Computed values

Pb₃As₂Te₂S₄ (space group R3̄m, #166) was studied in r2SCAN+rVV10, where its electron effective mass in the ab plane equals 0.22 m0 and its electron effective mass me* along the c direction equals 0.20 m0. BaYCuFeO₅ (space group P4mm, #99) was studied in r2SCAN+U, where its electron effective mass in the ab plane equals 0.65 m0. Mn2Br3Cl (space group C2/m) was studied in r2SCAN+U+rVV10, where its effective electron mass in the b direction equals 1.1 m0 and its electron effective mass me* along the c direction equals 1.3 m0. Tl2U3NpO12 (space group R-3m) was studied in r2SCAN meta-GGA, where its electron effective mass in the ab plane equals 14 m0 and its electron effective mass me* along the c direction equals 26 m0.